PBEsol+D3(BJ) run on Bi3P4, sheet finished: D(E) averaged from about 0.2 eV below to about 0.2 eV above EF = 0.631 states/eV per atom
DFT-PBEsol run on AgCuCoSn in No. 160 finished: D(E) averaged from about 0.2 eV below to about 0.2 eV above EF = 0.934 states/eV per atom, degree of spin polarisation around EF = -60.68 %, maximum spin magnetic moment on a single atom = 1.407 Bohr magnetons
DFT-r2SCAN run on B2 TiRu in No. 221, +3% uniaxial strain parallel to [001] finished: D(E) averaged from about 0.2 eV below to about 0.2 eV above EF = 0.237 states/eV per atom, average electron speed at the Fermi level = 6.473 10⁵ m/s, uniaxial stress σ (positive in tension) = 10.55 GPa
DFT (LDA) run on Ga4NPAs2 in No. 25 finished: D(E) averaged from about 0.2 eV below to about 0.2 eV above EF = 0.216 states/eV per atom
DFT (LDA) run on TiZrN2 in P-6m2, +3% biaxial strain in the (10-10) plane, other dimensions held finished: D(E) averaged from about 0.2 eV below to about 0.2 eV above EF = 0.311 states/eV per atom, average electron speed at the Fermi level = 4.896 10⁵ m/s, strain energy per atom = 37.87 meV atom⁻¹, half-trace of the in-plane stress tensor (compression negative) = 18.45 GPa
TPSS run on delta′-NbN in P63/mmc finished: D(E) averaged from about 0.2 eV below to about 0.2 eV above EF = 0.188 states/eV per atom, average electron speed at the Fermi level = 4.722 10⁵ m/s
r2SCAN+SOC run on WGeTi in No. 12 finished: D(E) averaged from about 0.2 eV below to about 0.2 eV above EF = 0.342 states/eV per atom
LAK run on BaBi2 in No. 191 (remark: doubtful) finished: D(E) averaged from about 0.2 eV below to about 0.2 eV above EF = 0.659 states/eV per atom, average electron speed at the Fermi level = 5.603 10⁵ m/s
DFT (LDA) run on SrCuOS in No. 47, cell parameters taken from CaCuOS (remark: doubtful) finished: D(E) averaged from about 0.2 eV below to about 0.2 eV above EF = 0.271 states/eV per atom
DFT-PBEsol run on Mn2OSe in No. 166, under an applied pressure of 15 GPa finished: D(E) averaged from about 0.2 eV below to about 0.2 eV above EF = 0.526 states/eV per atom, average electron speed at the Fermi level = 3.416 10⁵ m/s, degree of spin polarisation around EF = -28.49 %, maximum spin magnetic moment on a single atom = 3.153 Bohr magnetons
WC+SOC run on ordered Sn0.625Ge0.375 in No. 8, Cm-type order, 75% pairs of dissimilar atoms finished: D(E) averaged from about 0.2 eV below to about 0.2 eV above EF = 0.074 states/eV per atom
DFT-PBE run on ordered GeSTe0.5Se0.5, atomically thin sheet, in-plane εxx = εyy = -1.6% finished: D(E) averaged from about 0.2 eV below to about 0.2 eV above EF = 0.333 states/eV per atom, strain energy per atom = 5.861 meV atom⁻¹, average in-plane stress σ2D (+ tensile, − compressive) = -1.607 N/m
DFT-PBE run on FeMnNi in No. 107 (remark: not the ground state) finished: D(E) averaged from about 0.2 eV below to about 0.2 eV above EF = 1.405 states/eV per atom, average electron speed at the Fermi level = 2.284 10⁵ m/s, degree of spin polarisation around EF = 45.28 %, maximum spin magnetic moment on a single atom = 2.236 Bohr magnetons
DFT-r2SCAN run on B2NAs in C2/m, on the lattice of B2NP finished: D(E) averaged from about 0.2 eV below to about 0.2 eV above EF = 0.229 states/eV per atom
DFT (LDA) run on Ti3CN2 in No. 164, (0001) in-plane biaxial strain of +1.5% finished: D(E) averaged from about 0.2 eV below to about 0.2 eV above EF = 0.382 states/eV per atom, strain energy per atom = 7.706 meV atom⁻¹, half-trace of the in-plane stress tensor (compression negative) = 8.983 GPa
DFT-PBE run on SiPbN2F2 in Cmmm, at 5 GPa (remark: doubtful) finished: D(E) averaged from about 0.2 eV below to about 0.2 eV above EF = 0.621 states/eV per atom
DFT-r2SCAN run on PdPb2 in No. 140, uniaxial strain ∥ [001]: +3%, transverse dimensions constant finished: D(E) averaged from about 0.2 eV below to about 0.2 eV above EF = 0.510 states/eV per atom
WC run on AuAg2In in No. 225, under an applied pressure of 6 GPa finished: D(E) averaged from about 0.2 eV below to about 0.2 eV above EF = 0.248 states/eV per atom, average electron speed at the Fermi level = 14.16 10⁵ m/s
DFT-PBE run on VNbS4 in No. 65, (001) in-plane biaxial strain of +2% finished: D(E) averaged from about 0.2 eV below to about 0.2 eV above EF = 0.691 states/eV per atom, degree of spin polarisation around EF = 27.53 %, maximum spin magnetic moment on a single atom = 0.953 Bohr magnetons, strain energy per atom = 8.537 meV atom⁻¹, half-trace of the in-plane stress tensor (compression negative) = 3.587 GPa
vdW-DF-cx run on NiCu3 in No. 65, under an applied pressure of 3 GPa finished: D(E) averaged from about 0.2 eV below to about 0.2 eV above EF = 0.500 states/eV per atom, average electron speed at the Fermi level = 5.565 10⁵ m/s
DFT (LDA) run on ordered Zr0.25Hf0.75Si in No. 47 finished: D(E) averaged from about 0.2 eV below to about 0.2 eV above EF = 0.431 states/eV per atom
WC run on elemental tin in No. 194 finished: D(E) averaged from about 0.2 eV below to about 0.2 eV above EF = 0.053 states/eV per atom
DFT-PBEsol run on FeNi in Pm-3m, on the lattice of FePd finished: D(E) averaged from about 0.2 eV below to about 0.2 eV above EF = 1.824 states/eV per atom, average electron speed at the Fermi level = 2.260 10⁵ m/s, degree of spin polarisation around EF = -80.74 %, maximum spin magnetic moment on a single atom = 2.983 Bohr magnetons; vs measured: unstrained Fe0.5Ni0.5 (alloy, Fm-3m): ordered moment 2.6 μB (for Fe, neutron diffraction and magnetometry)
DFT-PBEsol run on ordered Sn0.5Ge0.5 in No. 216 finished: D(E) averaged from about 0.2 eV below to about 0.2 eV above EF = 0.046 states/eV per atom, energy relative to the P3m1 phase = -51.54 meV atom⁻¹
rev-vdW-DF2 run on GePb2C2 in No. 160 finished: D(E) averaged from about 0.2 eV below to about 0.2 eV above EF = 0.414 states/eV per atom
DFT-PBE run on corundum-type Ti2O3 in R-3c, +2% biaxial strain in the (10-10) plane (remark: doubtful) finished: D(E) averaged from about 0.2 eV below to about 0.2 eV above EF = 0.478 states/eV per atom
rev-vdW-DF2 run on AgCuAl2 in P4mm finished: D(E) averaged from about 0.2 eV below to about 0.2 eV above EF = 0.349 states/eV per atom
DFT-r2SCAN run on Ge4Si3C3 in R3m, at 1.5 GPa finished: D(E) averaged from about 0.2 eV below to about 0.2 eV above EF = 0.242 states/eV per atom
LAK run on Sr2TiBiSe6 in No. 123 finished: D(E) averaged from about 0.2 eV below to about 0.2 eV above EF = 0.436 states/eV per atom
rVV10 run on B2NP in No. 164, under an applied pressure of 1 GPa finished: D(E) averaged from about 0.2 eV below to about 0.2 eV above EF = 0.098 states/eV per atom
DFT-PBE run on Zr2InC in No. 194, cell parameters taken from Ti2InC finished: D(E) averaged from about 0.2 eV below to about 0.2 eV above EF = 0.326 states/eV per atom
DFT-PBEsol run on HfZrVSe6, atomically thin sheet, in-plane εxx = εyy = +0.5% finished: D(E) averaged from about 0.2 eV below to about 0.2 eV above EF = 0.644 states/eV per atom, degree of spin polarisation around EF = 34.75 %, maximum spin magnetic moment on a single atom = 1.693 Bohr magnetons